Computed values

Q: What does RPBE on rescaled r2SCAN geometries give for a self-supporting film (orientation (100), thickness 1.02 nm) of scandium trialuminide (Al3Sc) in Pm-3m (5 atomic layers, both faces Al-terminated, with 6 N atoms/nm² adsorbed in an ordered layer on the top face, 300 K, current along [011]) (remark: not checked against measurements)?
A: The ballistic electrical conductance per unit transverse length is 5.40 G₀/nm, the ballistic conductance normalised to cross-sectional area is 0.405 ×10¹⁵ S/m², the (G_bal/A)/(G_bal/A)_bulk is 0.721, the relative conductivity σ/σ_bulk (constant-τ approximation, same τ for both) is 0.532 and the ballistic conductance ratio G/G_clean (same crystallographic direction) is 0.750.

Q: What does GGA-PBEsol give for a 5-atom Pt cluster on Ag(111) (lowest form found, unreacted with the surface) (remark: the same calculation in r2SCAN+rVV10 missed its lab check; a larger cell may hold a lower, longer shape; rests on an intact structure that is metastable against reacting with the surface; the program warned about an electronic state)?
A: The Eb = (E_slab + n E_atom − E_cluster/slab)/n is 5.12 eV.

Q: What does harmonic transition-state theory on rev-vdW-DF2 give for the reaction CH3CH2C(O)CHCHCHCHCH* + O* → CH3CH2C(O)CHCHCCHCH* + OH* on Mo(110) (remark: this method missed its lab check on barriers)?
A: The log10(kf/s⁻¹) at 200 °C, per site at unit coverages is -1.0, the log10(kf/s⁻¹) at 300 °C, per site at unit coverages is 1.4, the log10(kf/s⁻¹) at 400 °C, per site at unit coverages is 3.2 and the log10 of the reverse rate constant in s⁻¹ at 300 °C, per site at unit coverages is 6.9.

Q: What does rev-vdW-DF2 give for the splitting of surface-bound NH into adsorbed hydrogen and nitrogen atoms on Al-terminated Al3Ta(110) (remark: not checked against measurements)?
A: The reaction energy relative to isolated adsorbed species, without coadsorbate interactions is 0.96 eV.

Q: What does ωB97X-D3(BJ) give for gaseous HBr⁺ (doublet, cation of: hydrogen bromide)?
A: The q_Hirshfeld(Br) is 0.77 e, the q_Hirshfeld(H) is 0.23 e, the spin population (Hirshfeld) of the bromine atom is 0.98 and the spin population (Hirshfeld) of the hydrogen atom is 0.01.

Task: estimate the r2SCAN+rVV10 result for Mg-doped rutile TiO2 with 1 Mg replacing Ti and 1 O vacancy per 8 formula units (lowest arrangement found, (001) film at +2% biaxial strain, space group Cm, the ideal rutile cell's axes a ≤ b) (remark: not checked against measurements).
Answer: unit-cell edge length a 4.691 angstrom, lattice parameter b 4.691 angstrom, lattice constant c 2.946 angstrom, volume per formula unit 32.41 Å3 and maximum absolute deviation of the lattice angles α, β, γ from 90° 1.5 deg

Q: What does r2SCAN with semicore states give for an O atom (bonded to 3 In and 1 Zn at 2.01 to 2.13 Å) in amorphous oxide with a metal composition of In:Ga:Zn = 2:1:1 (defect-free, quenched sample 2) (remark: such values missed their lab check; a learned potential made the glass)?
A: The ¹⁷O quadrupole coupling C_Q (eQV_zz/h) is -1.48 MHz.

Q: What does r2SCAN+rVV10 give for a freestanding (010)-oriented monoclinic ZrO2 (P21/c) thin film with a thickness of 6 cation layers (1×2 cell, bare) (remark: not checked against measurements)?
A: The average bond length of 2-fold coordinated surface O is 1.99 angstrom, the average Bader charge of 2-fold coordinated surface O is -1.24 e, the average bond length of 4-fold coordinated surface O is 2.24 angstrom and the average Bader charge of 4-fold coordinated surface O is -1.38 e.